DFT results

Within r²SCAN, Li4MnNp3Se8 (space group R-3m) is found to have a 3d orbital population per Mn atom (occupied states) of 5.3, a barycentre of the filled part of the Mn 3d band referenced to the Fermi energy of -3.23 eV, a 6d orbital population per Np atom (occupied states) of 2.1, a 5f orbital population per Np atom (occupied states) of 4.1, a barycentre of the filled part of the Np 5f band referenced to the Fermi energy of -0.86 eV and a 4p orbital population per Se atom (occupied states) of 4.7.
Within r²SCAN, LaSi<sub>2</sub> (space group P6/mmm) is found to have a 5d orbital population per La atom (occupied states) of 2.2, a barycentre of the filled part of the La 5d band referenced to the Fermi energy of -2.58 eV, a 4f orbital population per La atom (occupied states) of 0.2, a barycentre of the filled part of the La 4f band referenced to the Fermi energy of -1.23 eV, a 3p orbital population per Si atom (occupied states) of 2.8 and a barycentre of the filled part of the Si 3p band referenced to the Fermi energy of -3.86 eV.
LaPt<sub>4</sub>Cu (space group P-6m2) was studied in r²SCAN, where its 3d orbital population per Cu atom (occupied states) equals 9.7 and its barycentre of the filled part of the Cu 3d band referenced to the Fermi energy equals -2.76 eV.
SrRh<sub>2</sub>Si (space group Pmmn) was studied in r²SCAN, where its 4d orbital population per Rh atom (occupied states) equals 8.6, its barycentre of the filled part of the Rh 4d band referenced to the Fermi energy equals -2.18 eV, its 3p orbital population per Si atom (occupied states) equals 2.8 and its barycentre of the filled part of the Si 3p band referenced to the Fermi energy equals -3.57 eV.
Within r²SCAN, Mn4AlSnC2 (space group P-6m2) is found to have a 3d orbital population per Mn atom (occupied states) of 5.6, a barycentre of the filled part of the Mn 3d band referenced to the Fermi energy of -3.04 eV, a 3p orbital population per Al atom (occupied states) of 2.4, a barycentre of the filled part of the Al 3p band referenced to the Fermi energy of -3.69 eV, a 5s orbital population per Sn atom (occupied states) of 1.5 and a barycentre of the filled part of the Sn 5s band referenced to the Fermi energy of -8.01 eV.
CsAs<sub>2</sub>Te<sub>4</sub> (space group P1) was studied in r²SCAN+rVV10, where its 5p orbital population per Cs atom (occupied states) equals 6.0, its centroid of the occupied Cs 5p PDOS (E<sub>VBM</sub> = 0) equals -8.44 eV, its 4s orbital population per As atom (occupied states) equals 1.8, its centroid of the occupied As 4s PDOS (E<sub>VBM</sub> = 0) equals -10.66 eV, its 4p orbital population per As atom (occupied states) equals 3.1 and its centroid of the occupied As 4p PDOS (E<sub>VBM</sub> = 0) equals -3.42 eV.
HfMoSn (space group I4mm) was studied in r²SCAN, where its 5p orbital population per Sn atom (occupied states) equals 2.7 and its barycentre of the filled part of the Sn 5p band referenced to the Fermi energy equals -3.51 eV.
HfZr<sub>2</sub>Ni<sub>2</sub>Pd<sub>2</sub>As<sub>4</sub> (space group Pm) was studied in r²SCAN, where its 4d orbital population per Pd atom (occupied states) equals 9.2, its barycentre of the filled part of the Pd 4d band referenced to the Fermi energy equals -3.71 eV, its 4s orbital population per As atom (occupied states) equals 1.5, its barycentre of the filled part of the As 4s band referenced to the Fermi energy equals -12.20 eV, its 4p orbital population per As atom (occupied states) equals 3.8 and its barycentre of the filled part of the As 4p band referenced to the Fermi energy equals -4.32 eV.
Rh<sub>3</sub>P<sub>2</sub> (space group P-4m2) was studied in r²SCAN, where its 4d orbital population per Rh atom (occupied states) equals 8.3, its barycentre of the filled part of the Rh 4d band referenced to the Fermi energy equals -2.78 eV, its 3p orbital population per P atom (occupied states) equals 3.4 and its barycentre of the filled part of the P 3p band referenced to the Fermi energy equals -4.97 eV.
Within r²SCAN+rVV10, Na<sub>3</sub>Sr<sub>2</sub>PaSe<sub>6</sub> (space group C2/m) is found to have a 6d orbital population per Pa atom (occupied states) of 2.8, a 5f orbital population per Pa atom (occupied states) of 1.7, a centroid of the occupied Pa 5f PDOS (E<sub>VBM</sub> = 0) of -0.71 eV, a 4p orbital population per Se atom (occupied states) of 5.0 and a centroid of the occupied Se 4p PDOS (E<sub>VBM</sub> = 0) of -1.20 eV.
Zr2NiSn (space group P21/m) was studied in r²SCAN, where its 5p orbital population per Sn atom (occupied states) equals 3.2 and its barycentre of the filled part of the Sn 5p band referenced to the Fermi energy equals -2.69 eV.
Within r²SCAN, Ba<sub>2</sub>Cu<sub>2</sub>Sn (space group C2/c) is found to have a 5p orbital population per Sn atom (occupied states) of 4.0 and a barycentre of the filled part of the Sn 5p band referenced to the Fermi energy of -1.72 eV.
Within r²SCAN+rVV10, SrCa<sub>8</sub>Bi<sub>6</sub> (space group R-3) is found to have a 6s orbital population per Bi atom (occupied states) of 1.8, a centroid of the occupied Bi 6s PDOS (E<sub>VBM</sub> = 0) of -10.02 eV, a 6p orbital population per Bi atom (occupied states) of 5.0 and a centroid of the occupied Bi 6p PDOS (E<sub>VBM</sub> = 0) of -1.44 eV.
CsPu<sub>2</sub>F<sub>8</sub> (space group C2/m) was studied in r²SCAN+U, where its 5p orbital population per Cs atom (occupied states) equals 5.9, its barycentre of the filled part of the Cs 5p band referenced to the Fermi energy equals -7.28 eV, its 6d orbital population per Pu atom (occupied states) equals 1.0, its barycentre of the filled part of the Pu 6d band referenced to the Fermi energy equals -6.01 eV, its 5f orbital population per Pu atom (occupied states) equals 4.8 and its barycentre of the filled part of the Pu 5f band referenced to the Fermi energy equals -2.25 eV.
Hg<sub>5</sub>S<sub>4</sub>Cl<sub>2</sub> (space group Cm) was studied in r²SCAN+rVV10, where its 5d orbital population per Hg atom (occupied states) equals 9.9, its centroid of the occupied Hg 5d PDOS (E<sub>VBM</sub> = 0) equals -6.23 eV, its 3p orbital population per S atom (occupied states) equals 5.0, its centroid of the occupied S 3p PDOS (E<sub>VBM</sub> = 0) equals -2.56 eV, its 3p orbital population per Cl atom (occupied states) equals 5.6 and its centroid of the occupied Cl 3p PDOS (E<sub>VBM</sub> = 0) equals -2.31 eV.
PdGeSb (space group P2<sub>1</sub>/c) was studied in r²SCAN, where its 4d orbital population per Pd atom (occupied states) equals 9.2, its barycentre of the filled part of the Pd 4d band referenced to the Fermi energy equals -4.07 eV, its 4s orbital population per Ge atom (occupied states) equals 1.6, its barycentre of the filled part of the Ge 4s band referenced to the Fermi energy equals -8.37 eV, its 4p orbital population per Ge atom (occupied states) equals 2.6 and its barycentre of the filled part of the Ge 4p band referenced to the Fermi energy equals -3.29 eV.
Within r²SCAN+U, KPuV<sub>2</sub>O<sub>8</sub> (space group C2/m) is found to have a 3p orbital population per K atom (occupied states) of 6.0, a centroid of the occupied K 3p PDOS (E<sub>VBM</sub> = 0) of -11.04 eV, a 6d orbital population per Pu atom (occupied states) of 1.5, a centroid of the occupied Pu 6d PDOS (E<sub>VBM</sub> = 0) of -3.35 eV, a 5f orbital population per Pu atom (occupied states) of 4.6 and a centroid of the occupied Pu 5f PDOS (E<sub>VBM</sub> = 0) of -1.92 eV.
Within r²SCAN, Ti<sub>5</sub>Rh<sub>6</sub>Sn (space group Immm) is found to have a 3d orbital population per Ti atom (occupied states) of 2.7, a barycentre of the filled part of the Ti 3d band referenced to the Fermi energy of -2.34 eV, a 4d orbital population per Rh atom (occupied states) of 8.3, a barycentre of the filled part of the Rh 4d band referenced to the Fermi energy of -3.17 eV, a 5s orbital population per Sn atom (occupied states) of 1.3 and a barycentre of the filled part of the Sn 5s band referenced to the Fermi energy of -8.76 eV.
Sc<sub>5</sub>Rh<sub>2</sub>PdIn<sub>2</sub> (space group P4/mbm) was studied in r²SCAN, where its 3d orbital population per Sc atom (occupied states) equals 1.8, its barycentre of the filled part of the Sc 3d band referenced to the Fermi energy equals -2.09 eV, its 4d orbital population per Rh atom (occupied states) equals 8.4, its barycentre of the filled part of the Rh 4d band referenced to the Fermi energy equals -2.88 eV, its 4d orbital population per Pd atom (occupied states) equals 9.3 and its barycentre of the filled part of the Pd 4d band referenced to the Fermi energy equals -3.66 eV.
Within r²SCAN, CoPt<sub>3</sub> (space group R-3m) is found to have a 3d orbital population per Co atom (occupied states) of 7.6, a barycentre of the filled part of the Co 3d band referenced to the Fermi energy of -2.69 eV, a 5d orbital population per Pt atom (occupied states) of 9.0 and a barycentre of the filled part of the Pt 5d band referenced to the Fermi energy of -3.50 eV.
AmO₁₆Zr₇ (space group P1) was studied in r²SCAN, where its 2p orbital population per O atom (occupied states) equals 4.9 and its centroid of the occupied O 2p PDOS (E<sub>VBM</sub> = 0) equals -2.84 eV.
BaCoP<sub>2</sub>O<sub>7</sub> (space group P-1) was studied in r²SCAN+U, where its 2p orbital population per O atom (occupied states) equals 5.1 and its centroid of the occupied O 2p PDOS (E<sub>VBM</sub> = 0) equals -3.28 eV.
Within r²SCAN+rVV10, CsLiTlBr<sub>3</sub> (space group P2<sub>1</sub>/m) is found to have a 5p orbital population per Cs atom (occupied states) of 6.0, a centroid of the occupied Cs 5p PDOS (E<sub>VBM</sub> = 0) of -7.18 eV, a 6s orbital population per Tl atom (occupied states) of 1.9, a centroid of the occupied Tl 6s PDOS (E<sub>VBM</sub> = 0) of -3.27 eV, a 6p orbital population per Tl atom (occupied states) of 0.8 and a 4p orbital population per Br atom (occupied states) of 5.6.
Within r²SCAN, Cr5C2 (space group C2/c) is found to have a 3d orbital population per Cr atom (occupied states) of 5.1, a barycentre of the filled part of the Cr 3d band referenced to the Fermi energy of -2.52 eV, a 2p orbital population per C atom (occupied states) of 3.3 and a barycentre of the filled part of the C 2p band referenced to the Fermi energy of -5.11 eV.
Ca<sub>6</sub>Si<sub>2</sub>Bi (space group Immm) was studied in r²SCAN, where its 3p orbital population per Si atom (occupied states) equals 4.0, its barycentre of the filled part of the Si 3p band referenced to the Fermi energy equals -1.90 eV, its 6s orbital population per Bi atom (occupied states) equals 1.9, its barycentre of the filled part of the Bi 6s band referenced to the Fermi energy equals -10.87 eV, its 6p orbital population per Bi atom (occupied states) equals 4.9 and its barycentre of the filled part of the Bi 6p band referenced to the Fermi energy equals -2.34 eV.
TaNbC2 (space group R3m) was studied in r²SCAN, where its 5d orbital population per Ta atom (occupied states) equals 3.6, its 4d orbital population per Nb atom (occupied states) equals 4.0, its barycentre of the filled part of the Nb 4d band referenced to the Fermi energy equals -3.61 eV, its 2p orbital population per C atom (occupied states) equals 3.3 and its barycentre of the filled part of the C 2p band referenced to the Fermi energy equals -4.04 eV.
C<sub>2</sub>H<sub>2</sub>N<sub>8</sub>O<sub>3</sub>Pb (space group C2/c) was studied in r²SCAN+rVV10, where its 2p orbital population per O atom (occupied states) equals 4.7, its centroid of the occupied O 2p PDOS (E<sub>VBM</sub> = 0) equals -3.53 eV, its 2p orbital population per N atom (occupied states) equals 2.9, its centroid of the occupied N 2p PDOS (E<sub>VBM</sub> = 0) equals -4.53 eV, its 1s orbital population per H atom (occupied states) equals 0.4 and its centroid of the occupied H 1s PDOS (E<sub>VBM</sub> = 0) equals -7.11 eV.
Within r²SCAN+U, NaGdCu<sub>6</sub>O<sub>8</sub> (space group Pm-3) is found to have a 2p orbital population per O atom (occupied states) of 5.1 and a centroid of the occupied O 2p PDOS (E<sub>VBM</sub> = 0) of -3.30 eV.
La<sub>3</sub>SnO (space group C2/m) was studied in r²SCAN+rVV10, where its 5d orbital population per La atom (occupied states) equals 1.9, its barycentre of the filled part of the La 5d band referenced to the Fermi energy equals -1.84 eV, its 4f orbital population per La atom (occupied states) equals 0.1, its barycentre of the filled part of the La 4f band referenced to the Fermi energy equals -2.30 eV, its 5s orbital population per Sn atom (occupied states) equals 1.4 and its barycentre of the filled part of the Sn 5s band referenced to the Fermi energy equals -7.05 eV.
C<sub>14</sub>H<sub>24</sub>Cu<sub>2</sub>O<sub>18</sub> (space group P-1) was studied in r²SCAN+rVV10, where its 2p orbital population per O atom (occupied states) equals 4.9 and its centroid of the occupied O 2p PDOS (E<sub>VBM</sub> = 0) equals -4.18 eV.
Mg<sub>5</sub>Pt<sub>2</sub>Ga<sub>5</sub> (space group C2/m) was studied in r²SCAN, where its 5d orbital population per Pt atom (occupied states) equals 9.2, its barycentre of the filled part of the Pt 5d band referenced to the Fermi energy equals -3.99 eV, its 4s orbital population per Ga atom (occupied states) equals 1.4, its barycentre of the filled part of the Ga 4s band referenced to the Fermi energy equals -6.65 eV, its 4p orbital population per Ga atom (occupied states) equals 2.8 and its barycentre of the filled part of the Ga 4p band referenced to the Fermi energy equals -3.33 eV.
Sm<sub>2</sub>Mo<sub>4</sub>O<sub>15</sub> (space group P-1) was studied in r²SCAN, where its 5d orbital population per Sm atom (occupied states) equals 1.1, its centroid of the occupied Sm 5d PDOS (E<sub>VBM</sub> = 0) equals -2.92 eV, its 4d orbital population per Mo atom (occupied states) equals 3.4, its centroid of the occupied Mo 4d PDOS (E<sub>VBM</sub> = 0) equals -3.75 eV, its 2p orbital population per O atom (occupied states) equals 4.7 and its centroid of the occupied O 2p PDOS (E<sub>VBM</sub> = 0) equals -2.04 eV.